Simulation summary

Calculations on a 2D sheet of orthorhombic WTe2 (1-layer slab) with PBE+D3(BJ) yield a cleavage energy of 0.57 J m-2.